Q: What does transition-state theory on r2SCAN+rVV10 give for the reaction GaMe3 → GaMe2* + Me* (GaMe3 = trimethylgallium) at a full inhibitor layer of aniline (bound by aniline → C6H6N* + ½ H2; 4.5 per nm²) on bare TiN(100) (1.78 nm² cell, gas at 10 Pa) (remark: not checked against measurements; from a constrained structure, not a true saddle; the product can fall back, so it assumes a further step that takes 1 s; with estimated vibrations)?
A: The log10(net TOF / s⁻¹) at 150 °C, without competing reactions is -27.6, the log10(net TOF / s⁻¹) at 250 °C, without competing reactions is -25.2 and the log10(net TOF / s⁻¹) at 350 °C, without competing reactions is -23.6.

Q: What does HSE06-D3(BJ)//r2SCAN+rVV10 give for the reaction O-[C5H10F3Si]* + Hf(NMe2)4 → O-Hf(NMe2)3* + [C5H10F3Si]NMe2 (Hf(NMe2)4 = tetrakis(dimethylamido)hafnium) at a full inhibitor layer of (dimethylamino)dimethyl(3,3,3-trifluoropropyl)silane (bound by SiMe2(C2H4CF3)(NMe2) + H* → SiC5H10F3* + C2H7N; 1.7 per nm²), less one molecule per cell, on amorphous HfO2 surface bearing 6.7 OH groups per nm² (slab cell with a surface area of 1.19 nm²) (remark: not checked against measurements; one patch of a glass that a learned potential made)?
A: The reaction energy with the products still adsorbed, referenced to the separated reactants is -1.42 eV.

Task: estimate the transition-state theory on optB88-vdW//r2SCAN+rVV10 result for the reaction MoO2Cl2 → MoO2Cl* + Cl* at a full inhibitor layer of bis(dimethylamino)dimethylsilane (bound by SiMe2(NMe2)2 → SiC4H12N* + C2H6N*; 1.3 per nm²), less one molecule per cell, on clean TiSi2(001) with the C54 structure (in-plane cell area 1.57 nm², pressure of the gas 10 Pa) (remark: not checked against measurements; an upper limit; its electronic state is in doubt; the slab has a lower form; with estimated vibrations).
Answer: log10 of the reaction probability at 400 °C 0.0

Q: What does rev-vdW-DF2//r2SCAN+rVV10 give for the reaction O-H* + MoO2Cl2 → O-MoO2Cl* + HCl at a full inhibitor layer of (dimethylamino)dimethyl(octyl)silane (bound by SiMe2(nOct)(NMe2) + H* → SiC10H23* + C2H7N; 2.8 per nm²), less one molecule per cell, on amorphous SiO2 surface bearing 4.1 OH groups per nm² (slab cell with a surface area of 1.45 nm²) (remark: not checked against measurements; one patch of a glass that a learned potential made; the reference layer relaxed to a lower form; the slab has a lower form)?
A: The ETS relative to the separated reactants is 0.42 eV, the reaction barrier from the adsorbed state is 0.91 eV, the reaction energy with the products still adsorbed, referenced to the separated reactants is 0.34 eV and the reaction energy between isolated reactants and isolated products is 0.28 eV.

Q: What does transition-state theory on optB88-vdW//r2SCAN+rVV10 give for the reaction [C6H6N]* + CCTBA → [C6H6N]Co2(CO)5(C6H10)* + CO (CCTBA = dicobalt hexacarbonyl tert-butylacetylene) at a full inhibitor layer of aniline (bound by aniline → C6H6N* + ½ H2; 1.9 per nm²) on bare Ru(0001) (1.57 nm² cell, gas at 10 Pa) (remark: not checked against measurements; a spectator ligand has slipped on or left its metal; the product can fall back, so it assumes a further step that takes 1 s; with estimated vibrations)?
A: The log10(net TOF / s⁻¹) at 150 °C, without competing reactions is -1.6, the log10(net TOF / s⁻¹) at 250 °C, without competing reactions is -4.9 and the log10(net TOF / s⁻¹) at 350 °C, without competing reactions is -5.9.

Q: What does RPBE//r2SCAN+rVV10 give for H2O adsorbed on a full inhibitor layer of HCOOH (bound by HCOOH → CHO2* + ½ H2; 7.4 per nm²) on clean W(110) (slab cell with a surface area of 1.48 nm²) (remark: r2SCAN+rVV10 missed its lab check on layers' densities and losses)?
A: The energy of molecular adsorption, with negative values meaning bound is -0.17 eV.

Q: What does r2SCAN+rVV10 give for the reaction [C12H28NSi]* + HfCp(NMe2)3 → NMe2* + [C12H28NSi]Hf(C5H5)(NMe2)2* (HfCp(NMe2)3 = (cyclopentadienyl)tris(dimethylamido)hafnium) at a full inhibitor layer of (dimethylamino)dimethyl(octyl)silane (bound by SiMe2(nOct)(NMe2) → SiC12H28N* + ½ H2; 1.3 per nm²) on clean Cu(111) (slab cell with a surface area of 1.48 nm²) (remark: not checked against measurements)?
A: The ETS relative to the separated reactants is 1.77 eV, the reaction barrier from the adsorbed state is 2.54 eV and the reaction energy with the products still adsorbed, referenced to the separated reactants is 0.65 eV.

Task: estimate the HSE06-D3(BJ)//r2SCAN+rVV10 result for the reaction O-H* + MoF6 → O-MoF5* + HF on Si0.5Ge0.5(100) with Si-OH and Ge-H on every dimer, zigzagging between the two sides of the row (slab cell with a surface area of 1.22 nm²) (remark: not checked against measurements; its electronic state is in doubt; one random arrangement of the alloy).
Answer: reaction energy with the products still adsorbed, referenced to the separated reactants -1.22 eV and gaseous product desorption energy 0.22 eV

Q: What does optB88-vdW//r2SCAN+rVV10 give for the reaction Ru(EtCp)2 → C14H17Ru* + H* (by C-H scission, on the surface's metal atoms; Ru(EtCp)2 = bis(ethylcyclopentadienyl)ruthenium) at a full inhibitor layer of aniline (bound by aniline → C6H6N* + ½ H2; 3.9 per nm²), less one molecule per cell, on Mo(110), with half a layer of O in threefold hollows (2×1) (1.82 nm² cell) (remark: not checked against measurements)?
A: The ETS relative to the separated reactants is 0.60 eV, the reaction barrier from the adsorbed state is 1.57 eV, the change in transition-state energy due to the inhibitor (inhibited − uninhibited, most favorable site on each) is 0.98 eV and the reaction energy with the products still adsorbed, referenced to the separated reactants is -0.08 eV.

Q: What does optB88-vdW//r2SCAN+rVV10 give for the reaction Mo(NtBu)2(NMe2)* + H2 → MoH(NtBu)2* + HNMe2 on amorphous MoO3 with 4.1 OH per nm² (a model of molybdenum's native oxide), carrying the product of O-H* + Mo(NtBu)2(NMe2)2 → O-Mo(NtBu)2(NMe2)* + HNMe2 (slab cell with a surface area of 1.46 nm²) (remark: not checked against measurements; from a constrained structure, not a true saddle; one patch of a glass that a learned potential made)?
A: The reaction barrier from the adsorbed state is 1.12 eV and the ETS relative to the separated reactants is 0.97 eV.

Task: estimate the RPBE//r2SCAN+rVV10 result for the reaction Ru(acac)2(CO)2 → C12H13O6Ru* + H* (by C-H scission; Ru(acac)2(CO)2 = bis(acetylacetonato)dicarbonylruthenium) on bare Pt(111) (1.67 nm² cell) (remark: r2SCAN+rVV10 missed its lab check on barriers; the adsorbed molecule has a nearly broken bond).
Answer: reaction barrier from the adsorbed state 1.12 eV

Q: What does transition-state theory on r2SCAN+rVV10 give for methoxo(methyl)bis(methylcyclopentadienyl)hafnium adsorbed on Si(100)-(2×1), with one OH and one H on each dimer, and every OH on the same side of the row (1.18 nm² cell, gas at 10 Pa) (remark: not checked against measurements)?
A: The common logarithm of the fraction of sites occupied by the intact molecule at equilibrium at 250 °C, disregarding reactions is -6.9.